First-principles data

According to DD-PBE0 on HSE06 geometries, S_{O} in baddeleyite-type hafnium(IV) oxide (charge +3, spin 1/2, on the O site with 3 Hf at a mean 2.08 Å, about C1 symmetry, nucleus: Hf with 6 O at 2.01 to 2.29 Å and 1 S at 2.49 Å, 2.49 Å from the atom with the most spin) (remark: this charge is never the stable one; the isotropic part lacks core polarization) has a ¹⁷⁷Hf Fermi contact hyperfine interaction of -8.78 MHz and an axial part (A∥ − A_iso)/2 of the ¹⁷⁷Hf hyperfine tensor of -0.89 MHz.